Simulation summary

Pd4Ni2SnGe2 (space group Pm) was studied in optB88-vdW (remark: doubtful: the cell and its end members may not have kept one structure), where its formation energy referenced to the Amm2 phases of Pd4Ni2Ge3 and Pd4Ni2Sn3 equals -11.78 meV per atom.